Computed values

compound; space group; system; theory; remark; result
alpha-Al2O3; R-3c; Re on Al's site, charge +1, spin 3/2, about C3 symmetry; PBEsol on HSE06 geometries; -; "spin population summed over all Al atoms 0.08 electrons; spin population summed over all O atoms 0.80 electrons; spin population summed over all Re atoms 2.12 electrons"
Ru-for-Si substitution at the (114)[1-10] symmetric tilt grain boundary in WSi2 with the C11b structure; -; Γ = 1/0.82 atoms/nm²; DFT-PBEsol; not checked against measurements; minimum segregation energy over all sites, relative to a substitutional site in bulk WSi2 (negative if bound) -3.38 eV
wet-chemical oxidation of the Ge-Ge bond in the germanium model cluster GeH2(GeH3)-GeH3 by aqueous H2O2 containing F⁻; -; 3 extra explicit H2O, preassociated etchant at 1 mol/L, concerted oxidation; PBE0-D3(BJ)/SMD//B3LYP-D4; "this method missed its lab check; another saddle is lower in this method; ωB97M-V's barriers for Ge and SiGe are far above those from measured etch rates"; common logarithm of the transition-state theory (TST) rate per bond per second with 1 molar pre-associated etchant at 25 °C -14.4
HfO2 (polar orthorhombic Pca2₁) doped with Sc on 12.5% of the cation sublattice and charge-balanced by vacancies on 3.12% of O sites; -; (001) layer biaxially strained by 0%, one Hf28Sc4O62 quasirandom cell, no configurational averaging; DFT-r2SCAN; not checked against measurements; "lattice parameter a 5.220 Å; cell length b 5.041 Å; c lattice parameter 5.070 Å"